| compound | space group | system | method | magnetic moment per atom [μ_B/atom] |
|---|---|---|---|---|
| LiCu2NiF7 | No. 15 | - | PBE+U | 0.00 |
| ScBiFe2O6 | No. 146 | ferromagnetically ordered | HSE06 hybrid DFT | 1.00 |
| LiNiOF | No. 129 | - | PBE+U | 0.00 |
| W6FeNi | No. 200 | - | DFT (PBEsol) | 0.27 |
| MnSnSe3 | R3 | +2% uniaxial strain along [0001], other dimensions held | DFT (PBEsol) | 0.70 |
| SmPd2Ga2 | No. 139 | +1% equibiaxial strain in (110) | LDA (VWN) | 1.20 |
| CuFe7C2 | P4/mmm | -1.5% biaxial strain in the (001) plane | DFT (PBE) | 1.31 |
| Hf2Ni3Ge | No. 194 | - | DFT (PBE) | 0.00 |
| Fe2Co3Pt | No. 65 | - | revPBE | 1.83 |
| Fe2SnSi | P-6m2 | - | DFT (PBEsol) | 0.70 |
| La2CoCuSb4 | P-4m2 | - | revPBE | 0.20 |
| SrCu3Cr4O12 | No. 204 | - | r2SCAN meta-GGA | 0.25 |
| MnNiGeSn | F-43m | - | PW91 | 1.09 |
| TiBiLa2O6 | No. 146 | - | DFT (PBEsol) | 0.10 |
| SrPbRu2O6 | I-42m | -0.5% biaxial strain in the (110) plane | DFT (PBEsol) | 0.29 |
| iron(III) oxyfluoride | No. 31 | -1.2% equibiaxial strain in (001) | DFT (PBEsol) | 0.00 |